DFT results

Calculations on a single Co adatom on Cu(100) with 0.25 ML Au substituted into the top layer with DFT (PBEsol) (remark: the same calculation in r2SCAN+rVV10 missed its lab check on metal adatoms; the added element's arrangement is assumed) yield an E_ad, free-atom reference (negative for exothermic adsorption) of -3.605 eV.